At the GGA-PBEsol level, trigonal ScKTe$_{2}$ in P$\bar{3}$m1 shows a bulk modulus B of 33 GPa.
According to PET-OMAD-S (machine-learned potential), ZrNb2Al in P4/mmm has a bulk modulus B of 118 GPa.
At the PET-OMat-S (machine-learned potential) level, cubic SrCaSn in F$\bar{4}$3m shows a bulk modulus B of 27 GPa.
According to GGA-PBEsol, trigonal V$_{2}$PdCuS$_{4}$ in P$\bar{3}$m1 has a bulk modulus B of 122 GPa.
According to GGA-PBEsol, trigonal MgYAu$_{2}$Hg$_{2}$ in P$\bar{3}$m1 has a bulk modulus B of 88 GPa.
At the SevenNet-0 (machine-learned potential) level, rhombohedral Cd$_{2}$Zn$_{3}$Se$_{4}$Te in R3m shows a bulk modulus B of 48 GPa.
At the SevenNet-l3i5+D3(BJ) (machine-learned potential) level, orthorhombic LaYO$_{2}$BrI in Imm2 shows a bulk modulus B of 30 GPa.
According to GGA-PBEsol, Ga2Al3N5 in Imm2 has a bulk modulus B of 197 GPa.
According to HSEsol, tetragonal W$_{2}$IrRh in P4/mmm has a bulk modulus B of 371 GPa.
At the GGA-PBEsol level, monoclinic Tl$_{2}$ZrCl$_{4}$IBr in Cm shows a bulk modulus B of 12 GPa.
According to MACE-MPA-0 (machine-learned potential), trigonal Y$_{2}$CuAl$_{3}$ in P3m1 has a bulk modulus B of 69 GPa.
According to GGA-PBEsol, BaCaY4O8 in F-43m has a bulk modulus B of 115 GPa.
At the N12 level, rhombohedral NaGeAs in R3m shows a bulk modulus B of 35 GPa.
According to GGA-PBEsol, monoclinic Y$_{6}$CrIn$_{2}$N$_{3}$ in C2/m has a bulk modulus B of 82 GPa.
At the GGA-PBEsol level, tetragonal Ni$_{5}$GeSi in P4/mmm shows a bulk modulus B of 206 GPa.
At the MACE-MPA-0 (machine-learned potential) level, NbV2SiC4 in P3m1 shows a bulk modulus B of 156 GPa.
At the MACE-MPA-0 (machine-learned potential) level, CdCo2O3 in P3m1 (remark: not the ground state) shows a bulk modulus B of 125 GPa.
According to PET-MAD-S 1.6 (machine-learned potential), RbK2H2F in I4/mmm has a bulk modulus B of 19 GPa.
At the GGA-PBEsol level, orthorhombic Ta$_{5}$Cu in Cmmm shows a bulk modulus B of 203 GPa.
At the PET-OMat-S (machine-learned potential) level, orthorhombic Fe$_{5}$Ir in Cmmm shows a bulk modulus B of 155 GPa.
According to HSE06, La2Cu in P-3m1 has a bulk modulus B of 32 GPa.
According to GGA-PBEsol, hexagonal RbZnP in P$\bar{6}$m2 has a bulk modulus B of 39 GPa.
At the HSE06 level, rhombohedral Sc$_{2}$SeP in R$\bar{3}$m shows a bulk modulus B of 95 GPa.
According to LDA, tetragonal NaCa$_{2}$AsO in P4/mmm has a bulk modulus B of 70 GPa.
At the PET-MAD-S 1.6 (machine-learned potential) level, rhombohedral Rb$_{5}$CuSbAs in R3m shows a bulk modulus B of 17 GPa.
According to PET-OMAD-S (machine-learned potential), monoclinic Cd$_{2}$PbHgSTe$_{3}$ in Pm has a bulk modulus B of 39 GPa.
According to HSE06, Zn3GaN4 in P-43m has a bulk modulus B of 147 GPa.
At the GGA-PBEsol level, triclinic CdB$_{2}$ZrS$_{3}$O$_{3}$ in P1 shows a bulk modulus B of 33 GPa.
At the GGA-PBEsol level, cubic NaSrAlH$_{6}$ in F$\bar{4}$3m shows a bulk modulus B of 37 GPa.
According to PET-OMat-S (machine-learned potential), rhombohedral SrNiCuSi in R3m has a bulk modulus B of 70 GPa.
According to HSE06, tetragonal MgBe$_{2}$HgTe$_{4}$ in P$\bar{4}$2m has a bulk modulus B of 48 GPa.
According to GGA-PBEsol, tetragonal MoNi in P4/mmm has a bulk modulus B of 261 GPa.